Formula, Symmetry, System, Functional, Remark, Result
gas-phase reaction SnMe2(OMe)2 → SnMe(OMe)2 + Me, -, -, a collision-limit estimate on ωB97M-V//PBE0-D3(BJ), not checked against measurements, log10 of the upper limit to the high-pressure-limit rate constant (s⁻¹) at 200 °C -13.0; log10 of the upper limit to the high-pressure-limit rate constant (s⁻¹) at 300 °C -7.4; log10 of the upper limit to the high-pressure-limit rate constant (s⁻¹) at 400 °C -3.5
TiP2, Pnma, "r2SCAN structure, axes b < a < c", LAK + Boltzmann transport with a constant relaxation time, the same calculation in r2SCAN missed its lab check on Hall coefficients for a constant mean free path; so anisotropic that a polycrystal's value can lie far from the mean, "ordinary R_H (B ∥ a, B → 0, 295 K) 7.86 ×10⁻¹⁰ m³/C; low-field ordinary Hall constant at 295 K for a field applied along the b direction (positive if hole-like) -21.3 ×10⁻¹⁰ m³/C; initial slope dρ_H/dB of the ordinary Hall resistivity at 295 K for B ∥ c (negative if electron-like) -8.58 ×10⁻¹⁰ m³/C; ordinary Hall coefficient R_0 in the weak-field limit at 295 K, averaged over directions (negative for electron-like carriers) -7.34 ×10⁻¹⁰ m³/C"